Computed values

compound & symmetry & case & measured & method & calculated bandgap [eV] \\
\hline
hexagonal WC & P-6m2 & +0.8% uniaxial strain along [0001] & unstrained WC (P-6m2): band gap = 0 eV (a metal, no gap) & PBEsol & 0.00 \\
BaCaGe4Se10 & P1 & - & - & HSE06 & 1.15 \\
tetragonal ordered SrSi0.5Ge0.5N2 & I-4, No. 82 & - & - & r2SCAN & 4.01 \\
monoclinic ordered ZnS0.8Se0.2 & Cm, No. 8 & - & - & HSE06 & 2.95 \\